At the PBEsol level, tetragonal Cu1 In6 Ni1 Pd8 (space group I4/mmm, #139) shows a volume of 15.9 Å3/atom. At the r2SCANh level, orthorhombic Ba3 O7 Ti2 (space group Imm2, #44) (-3% biaxial strain in the (010) plane) shows a calculated direct gap E_g,dir of 3.268 eV. According to r2SCAN+rVV10, tetragonal B2 Fe1 Ir1 La1 (space group I-4m2, #119) has a volume of 14.6 Å3/atom. According to mBEEF, Ge7C (space group Pm) has a mean density of states in a window of roughly ±0.2 eV centred on E_F of 0.073 states/eV per atom. At the r2SCAN+rVV10 level, triclinic Cl1 Ru1 Te1 (space group P1, #1) (remark: doubtful: two programs disagree under rev-vdW-DF2) shows a relative energy E_rel (reference: C2/m ordering) of 31.90 meV/atom. According to PBEsol, triclinic Hg2 S1 Se2 Te2 Zn3 (space group P1, #1) (P1 order with 59% unlike pairs) has an E_rel (reference: Cm ordering, 46% unlike pairs) of 1.639 meV/atom. At the r2SCAN level, monoclinic Al7 Co2 Nb2 Ta1 (space group Cm, #8) (remark: doubtful: the average over energy may be far from the value at the Fermi level itself, and can even change the other way) shows a mean density of states in a window of roughly ±0.4 eV centred on E_F of 0.611 states/eV per atom. According to PBEsol, rhombohedral C3 P2 Ta5 (space group R-3m, #166) (+3% uniaxial strain along [0001]) has a mean density of states in a window of roughly ±0.2 eV centred on E_F of 0.269 states/eV per atom, a total energy per atom referenced to zero strain of 11.16 meV/atom and a longitudinal stress in uniaxial tension (+) or compression (−) of 9.636 GPa. According to r2SCAN, triclinic Co1 Ni1 Pd2 Sb8 (space group P-1, #2) (+1.5% biaxial strain in the (001) plane, other dimensions held) has a mean nearest-neighbour (NN) spacing of 2.592 Å, a smallest first-neighbour distance of antimony of 2.535 Å and a first-shell Sb bond distance (max.) of 2.869 Å. According to MACE-MPA-0 (machine-learned potential), hexagonal Ge1 N2 Ti3 (space group P6_3/mmc, #194) (-1.5% biaxial strain in the (11-20) plane) has a total energy per atom referenced to zero strain of 7.202 meV/atom and an average in-plane normal stress (+ tensile, − compressive) of -6.653 GPa. At the DSH level, tetragonal Bi1 Fe1 O3 (space group P4mm, #99) (+3% uniaxial strain along [100]) shows a magnetization M of 0.00 Bohr magnetons per atom. As measured, Bi1 Fe1 O3 (perovskite) has a saturation moment per atom of 0.01 μB (in a saturating field, 5 K, weak ferromagnetism of canted antiferromagnet, epitaxial film, SQUID magnetometry). At the sX-LDA level, tetragonal Cd1 K2 Si1 Te4 (space group I-42m, #121) (I-42m order with 100% unlike pairs) shows a calculated band gap of 1.50 eV. According to PET-MAD-S 1.6 (machine-learned potential), RbGeCl3 (space group Amm2) has a lowest q = 0 optical phonon frequency ν_opt (minus sign if imaginary) of -136.1 1/cm. At the r2SCAN level, orthorhombic Ga1 Mn1 Ni1 Rh1 (space group Pmmm, #47) shows a mean density of states in a window of roughly ±0.2 eV centred on E_F of 0.333 states/eV per atom, an average Fermi velocity of 4.902 10⁵ m/s, a spin polarisation near the Fermi level of 8.09 %, an isotropic shear modulus μ (Hill approximation) of 61.38 GPa, an E_VRH of 165.1 GPa and a maximum local spin moment of 3.918 Bohr magnetons. According to r2SCAN, monoclinic Ge1 O4 Ti1 (space group C2/m, #12) (C2/m order with 75% unlike pairs) has a volume of 11.0 Å3/atom. According to r2SCAN-L, Cd6Zn (space group R-3) has a calculated band gap of 0.00 eV.